Calculated properties

According to r2SCAN+rVV10, LiCuS (P42/mmc) has a magnetic moment of 0.00 μB/atom.
At the r2SCAN+D4 level, C3H6PN (P1, no. 1) shows a magnetic moment of 0.00 μB/atom.
According to r2SCAN+rVV10, NbVO2F4 (P1) has a magnetic moment of 0.00 μB/atom.
According to GGA-PBE, In5LiS4 (F-43m, no. 216) has a magnetic moment of 0.00 μB/atom.
According to r²SCAN, Co2H3O8V3 (R3, no. 146) has a magnetic moment of 0.00 μB/atom.
According to r²SCAN, Mn2Pt3Sb3Ti (Imm2, no. 44) has a magnetic moment of 1.00 μB/atom.
At the r2SCAN+U level, F6KNaNi2 (Fm-3m, no. 225) shows a magnetic moment of 0.00 μB/atom.
According to r²SCAN, FeNb2Ni2Ta4 (I4/mcm, no. 140) has a magnetic moment of 0.00 μB/atom.
According to DFT-LDA, Zr3Co (Cmcm) has a magnetic moment of 0.00 μB/atom.
At the r2SCAN+rVV10 level, AgBaFSe (P4/nmm, no. 129) shows a magnetic moment of 0.00 μB/atom.
According to r²SCAN, lithium osmate (LiOsO3) (Pmma, no. 51) has a magnetic moment of 0.00 μB/atom.
At the GGA-PBE level, K2Be3Se4 (C222) shows a magnetic moment of 0.00 μB/atom.
According to GGA-PBE, BaZnSb2 (I4/mmm) has a magnetic moment of 0.00 μB/atom.
At the r²SCAN level, pentamagnesium digallide (Mg5Ga2) (Ibam, no. 72) shows a magnetic moment of 0.00 μB/atom.
At the GGA-PBE level, BrIrTe (F-43m, no. 216) shows a magnetic moment of 0.00 μB/atom.
According to r2SCAN+U, V2P2O7 (C2/m) has a magnetic moment of 0.00 μB/atom.
At the r2SCAN+rVV10 level, In2ClF (P21/m) shows a magnetic moment of 0.00 μB/atom.
According to r²SCAN, Ba2CrS3 (P4/nmm) has a magnetic moment of 0.67 μB/atom.
At the r2SCAN+rVV10 level, ClNbSe (P6_3mc, no. 186) shows a magnetic moment of 0.00 μB/atom.
At the r2SCAN+rVV10 level, H3O5V2 (C2/m, no. 12) shows a magnetic moment of 0.30 μB/atom.
According to GGA-PBE, Na3SbO4 (P2/c) has a magnetic moment of 0.00 μB/atom.
At the r2SCAN+rVV10 level, CoF2 (P-3m1) shows a magnetic moment of 0.50 μB/atom.
At the GGA-PBE level, Ag3CrZr2 (Cm, no. 8) shows a magnetic moment of 0.00 μB/atom.
According to HSE, Ca2Pt3O8 (R-3m) has a magnetic moment of 0.00 μB/atom.